Simulation summary

- LaCuO3 in R-3c: PBE, unrelaxed spin polarisation of a current along its best direction in PBE 0.0 %, largest site moment in PBE 0.00 μB